First-principles data

crystal  system  theory  remark  ¹⁷O quadrupole coupling constant (C_Q) [MHz]
a-InGaZnO<sub>4</sub> (cooling rate 270 K/ps)  O atom (bonded to 3 In and 1 Zn at 2.02 to 2.32 Å), defect-free quenched configuration #7  HSE06 on r2SCAN geometries  such values missed their lab check; a learned potential made the glass  -3.74